Formula	Case	Method	Remark	Result
pristine W(110)	reaction Mo(MeCp)(CO)2(NO) → Mo(MeCp)(CO)(NO)* + CO* (Mo(MeCp)(CO)2(NO) = dicarbonyl(methylcyclopentadienyl)(nitrosyl)molybdenum) at a full inhibitor layer of butanethiol (bound by BuSH → C4H9S* + ½ H2; 6.1 per nm²), A = 1.48 nm², P = 10 Pa	transition-state theory on r2SCAN+rVV10	not checked against measurements; from a constrained structure, not a true saddle; the final products' energy is unknown; the inhibitors move aside, over an unknown barrier; the top may be a constrained point on the way into the layer; with estimated vibrations	log10 of the net rate per site in s⁻¹ at 150 °C, ignoring competing reactions -60.1; log10 of the net rate per site in s⁻¹ at 250 °C, ignoring competing reactions -49.5; log10 of the net rate per site in s⁻¹ at 350 °C, ignoring competing reactions -42.3
Si(100)-(2×1), with one H on each dimer atom, carrying the product of Si-H* + Ru(C6H6)(chd) → Si-Ru(C6H6)(chd·H)*	reaction Ru(C6H6)(chd·H)* + H2 → Ru(chd·H)(H2)* + C6H6 (with the co-reactant's H-H bond parted), A = 1.18 nm², P = 10 Pa	transition-state theory on HSE06-D3(BJ)//r2SCAN+rVV10	not checked against measurements; a higher saddle may lie on the way; a lower path may exist; with estimated vibrations	log10 of the net rate per site in s⁻¹ at 150 °C, ignoring competing reactions -7.4; log10 of the net rate per site in s⁻¹ at 250 °C, ignoring competing reactions -5.2; log10 of the net rate per site in s⁻¹ at 350 °C, ignoring competing reactions -3.7; log10 of the net rate per site in s⁻¹ at 450 °C, ignoring competing reactions -2.6
methylated amorphous SiO2 (a model of SiOCH), with 2.8 Si-CH3 and 1.4 OH per nm², carrying the product of O-H* + MoCp2H2 → O-MoH2(C5H5)* + CpH	reaction MoH2(C5H5)* + H2 → MoH3(C5H5)* + H* (with that H on an atom that held the fragment), 1.45 nm² cell, gas at 10 Pa	transition-state theory on ωB97M-V//r2SCAN+rVV10	not checked against measurements; one patch of a glass that a learned potential made; the product can fall back, so it assumes a further step that takes 1 s; the slab may have a lower form; with estimated vibrations	log10 of the net rate per site in s⁻¹ at 150 °C, ignoring competing reactions -23.4; log10 of the net rate per site in s⁻¹ at 250 °C, ignoring competing reactions -21.1; log10 of the net rate per site in s⁻¹ at 350 °C, ignoring competing reactions -19.6; log10 of the net rate per site in s⁻¹ at 450 °C, ignoring competing reactions -18.5
amorphous HfO2 with 6.7 OH per nm²	reaction Hf(NMe2)4 → HfC8H24N4(H)* (in which the surface's O-H bond parts, with what it took from the surface in brackets; Hf(NMe2)4 = tetrakis(dimethylamido)hafnium) at a full inhibitor layer of butyltrihydroxysilane (bound by Si(nBu)(OH)3 + OH* → SiC4H11O3* + H2O; 4.2 per nm²), less one molecule per cell,, 1.19 nm² cell, gas at 10 Pa	transition-state theory on optB88-vdW//r2SCAN+rVV10	not checked against measurements; from a constrained structure, not a true saddle; one patch of a glass that a learned potential made; the product can fall back, so it assumes a further step that takes 1 s; the reference layer relaxed to a lower form; with estimated vibrations	log10 of the net rate per site in s⁻¹ at 150 °C, ignoring competing reactions -0.8; log10 of the net rate per site in s⁻¹ at 250 °C, ignoring competing reactions -4.6; log10 of the net rate per site in s⁻¹ at 350 °C, ignoring competing reactions -7.2
pristine (100) surface of TiN	reaction InMe3 → InMe2* + Me* (InMe3 = trimethylindium) at a full inhibitor layer of butanethiol (bound by BuSH → C4H9S* + ½ H2; 5.6 per nm²), less one molecule per cell,, A = 1.78 nm², P = 10 Pa	transition-state theory on rev-vdW-DF2//r2SCAN+rVV10	not checked against measurements; from a constrained structure, not a true saddle; its electronic state is in doubt; other bonds change too; the inhibitors move aside, over an unknown barrier; the product can fall back, so it assumes a further step that takes 1 s; the reference layer relaxed to a lower form; the top may be a constrained point on the way into the layer; with estimated vibrations	log10 of the net rate per site in s⁻¹ at 150 °C, ignoring competing reactions -19.2; log10 of the net rate per site in s⁻¹ at 250 °C, ignoring competing reactions -18.3; log10 of the net rate per site in s⁻¹ at 350 °C, ignoring competing reactions -17.6
pristine Mo(110)	reaction Mo(CO)6 → Mo(CO)5* + CO* at a full inhibitor layer of N,N-dimethylaniline (bound by PhNMe2 → C8H10N* + ½ H2; 2.0 per nm²), A = 1.54 nm², P = 10 Pa	transition-state theory on r2SCAN+rVV10	not checked against measurements; from a constrained structure, not a true saddle; other bonds change too; with estimated vibrations	log10 of the net rate per site in s⁻¹ at 150 °C, ignoring competing reactions 0.9; log10 of the net rate per site in s⁻¹ at 250 °C, ignoring competing reactions 0.1; log10 of the net rate per site in s⁻¹ at 350 °C, ignoring competing reactions -0.5
model native oxide of Mo: a-MoO$_3$, 4.1 OH nm⁻²	reaction Ru(tmm)(CO)3 → Ru(tmm)(CO)2* + CO (Ru(tmm)(CO)3 = tricarbonyl(trimethylenemethane)ruthenium) at a full inhibitor layer of aniline (bound by aniline + OH* → C6H6N* + H2O; 2.7 per nm²), A = 1.46 nm², P = 10 Pa	transition-state theory on r2SCAN+rVV10	not checked against measurements; a structure isn't fully relaxed; from a constrained structure, not a true saddle; one patch of a glass that a learned potential made; with estimated vibrations	log10 of the net rate per site in s⁻¹ at 150 °C, ignoring competing reactions -13.2; log10 of the net rate per site in s⁻¹ at 250 °C, ignoring competing reactions -10.6; log10 of the net rate per site in s⁻¹ at 350 °C, ignoring competing reactions -8.8
bare amorphous Al2O3	reaction HfCl4 → HfCl3* + Cl* at a full inhibitor layer of aniline (bound by aniline → C6H6N* + H*; 2.7 per nm²), less one molecule per cell,, 1.11 nm² cell, gas at 10 Pa	transition-state theory on r2SCAN+rVV10	not checked against measurements; one patch of a glass that a learned potential made; the product can fall back, so it assumes a further step that takes 1 s; with estimated vibrations	log10 of the net rate per site in s⁻¹ at 150 °C, ignoring competing reactions -0.3; log10 of the net rate per site in s⁻¹ at 250 °C, ignoring competing reactions -0.1; log10 of the net rate per site in s⁻¹ at 350 °C, ignoring competing reactions -0.3
bare TaN(100) (cubic, distorted)	reaction Hf(NMe2)4 → Hf(NMe2)3* + NMe2* (Hf(NMe2)4 = tetrakis(dimethylamido)hafnium) at a full inhibitor layer of aniline (bound by aniline → C6H6N* + ½ H2; 3.9 per nm²), less one molecule per cell,, A = 1.54 nm², P = 10 Pa	transition-state theory on r2SCAN+rVV10	not checked against measurements; a structure isn't fully relaxed; an upper limit; from a constrained structure, not a true saddle; its electronic state is in doubt; the final products' energy is unknown; the ideal slab's distortion is peculiar to this cell; the true top may be higher; with estimated vibrations	log10 of the net rate per site in s⁻¹ at 150 °C, ignoring competing reactions -33.9; log10 of the net rate per site in s⁻¹ at 250 °C, ignoring competing reactions -28.8; log10 of the net rate per site in s⁻¹ at 350 °C, ignoring competing reactions -25.3
bare C54-TiSi2(001)	reaction Hf(NMe2)4 → C8H23HfN4* + H* (by C-H scission; Hf(NMe2)4 = tetrakis(dimethylamido)hafnium), 1.57 nm² cell, gas at 10 Pa	transition-state theory on rev-vdW-DF2//r2SCAN+rVV10	this method missed its lab check on sticking probabilities; assumes that the H is carried off; the slab has a lower form	log10 of the net rate per site in s⁻¹ at 150 °C, ignoring competing reactions 3.3
Ge(100)-(2×1), with one H on each dimer atom	reaction Ge-H* + RuO4 → Ge-(RuO4·H)*, 1.28 nm² cell, gas at 10 Pa	transition-state theory on rev-vdW-DF2//r2SCAN+rVV10	this method missed its lab check on sticking probabilities; a lower path may exist; an electron probably moves on adsorption; the path was followed in a higher electronic state	log10 of the net rate per site in s⁻¹ at 150 °C, ignoring competing reactions 4.3; log10 of the net rate per site in s⁻¹ at 250 °C, ignoring competing reactions 4.0; log10 of the net rate per site in s⁻¹ at 350 °C, ignoring competing reactions 3.8; log10 of the net rate per site in s⁻¹ at 450 °C, ignoring competing reactions 2.6
pristine Cu(111)	reaction C8H18O3P* + H2O → OctPO3H2 + OH* at a full inhibitor layer of octylphosphonic acid (bound by OctPO3H2 → PC8H18O3* + ½ H2; 5.4 per nm²), A = 1.48 nm², P = 10 Pa	transition-state theory on optB88-vdW//r2SCAN+rVV10	r2SCAN+rVV10 missed its lab check on layers' densities and losses; a higher saddle may lie on the way; an unconfirmed saddle; includes a rearrangement of the surface; other bonds change too; with estimated vibrations	log10 of the net rate per site in s⁻¹ at 150 °C, ignoring competing reactions -12.1; log10 of the net rate per site in s⁻¹ at 250 °C, ignoring competing reactions -7.7; log10 of the net rate per site in s⁻¹ at 350 °C, ignoring competing reactions -4.8; log10 of the net rate per site in s⁻¹ at 450 °C, ignoring competing reactions -3.5
hydroxylated monoclinic ZrO2(-111), with 4.5 bridging OH per nm²	reaction O-H* + Ru(EtCp)(dmpd) → O-Ru(dmpd)* + EtCpH (Ru(EtCp)(dmpd) = (2,4-dimethylpentadienyl)(ethylcyclopentadienyl)ruthenium), 1.33 nm² cell, gas at 10 Pa	transition-state theory on rev-vdW-DF2//r2SCAN+rVV10	this method missed its lab check on sticking probabilities; crowded by its periodic images	log10 of the net rate per site in s⁻¹ at 150 °C, ignoring competing reactions -14.7; log10 of the net rate per site in s⁻¹ at 250 °C, ignoring competing reactions -10.9; log10 of the net rate per site in s⁻¹ at 350 °C, ignoring competing reactions -8.4; log10 of the net rate per site in s⁻¹ at 450 °C, ignoring competing reactions -6.8
pristine Ru(0001)	reaction RuO4 → RuO3* + O* at a full inhibitor layer of butyltrihydroxysilane (bound by Si(nBu)(OH)3 → SiC4H11O3* + ½ H2; 5.1 per nm²), less one molecule per cell,, A = 1.57 nm², P = 10 Pa	transition-state theory on r2SCAN+rVV10	not checked against measurements; from a constrained structure, not a true saddle; the adsorbed precursor is ionized, so this holds only at about one per cell; the reference layer relaxed to a lower form; the top may be a constrained point on the way into the layer; with estimated vibrations	log10 of the net rate per site in s⁻¹ at 150 °C, ignoring competing reactions 3.3; log10 of the net rate per site in s⁻¹ at 250 °C, ignoring competing reactions 4.1; log10 of the net rate per site in s⁻¹ at 350 °C, ignoring competing reactions 4.0
wurtzite-structure (B4) CoO(0001) with 5.7 bridging OH per nm², standing in for the native oxide of cobalt	reaction Mo(C6H6)2 → Mo(C6H6)* + C6H6, A = 1.40 nm², P = 10 Pa	transition-state theory on r2SCAN+rVV10	this method missed its lab check on sticking probabilities; a lower path may exist; a structure isn't fully relaxed	log10 of the net rate per site in s⁻¹ at 150 °C, ignoring competing reactions -2.3; log10 of the net rate per site in s⁻¹ at 250 °C, ignoring competing reactions -1.9; log10 of the net rate per site in s⁻¹ at 350 °C, ignoring competing reactions -1.5; log10 of the net rate per site in s⁻¹ at 450 °C, ignoring competing reactions -1.2
Si$_{0.5}$Ge$_{0.5}$(100) whose mixed Si-Ge dimers bear OH on Si and H on Ge, on alternating sides of the row	reaction Ge-H* + MoO2Cl2 → Ge-(MoO2Cl2·H)*, A = 1.22 nm², P = 10 Pa	transition-state theory on r2SCAN+rVV10	this method missed its lab check on sticking probabilities; a lower, reacted state exists; one random arrangement of the alloy; the product can fall back, so it assumes a further step that takes 1 s; with estimated vibrations	log10 of the net rate per site in s⁻¹ at 150 °C, ignoring competing reactions -5.0; log10 of the net rate per site in s⁻¹ at 250 °C, ignoring competing reactions -6.8; log10 of the net rate per site in s⁻¹ at 350 °C, ignoring competing reactions -7.9; log10 of the net rate per site in s⁻¹ at 450 °C, ignoring competing reactions -8.8
a-Si$_3$N$_4$ surface bearing 4.3 NH$_2$ groups and 4.3 NH groups per nm²	reaction N-H* + MoCl5 → N-MoCl4* + HCl at a full inhibitor layer of phenol (bound by phenol → C6H5O* + H*; 1.7 per nm²), less one molecule per cell,, A = 1.16 nm², P = 10 Pa	transition-state theory on rev-vdW-DF2//r2SCAN+rVV10	not checked against measurements; its edge-sharing tetrahedra may be unusually reactive; its electronic state is in doubt; one patch of a glass that a learned potential made; the slab has a lower form; with estimated vibrations	log10 of the net rate per site in s⁻¹ at 250 °C, ignoring competing reactions 4.0; log10 of the net rate per site in s⁻¹ at 400 °C, ignoring competing reactions 3.1; log10 of the net rate per site in s⁻¹ at 550 °C, ignoring competing reactions 2.2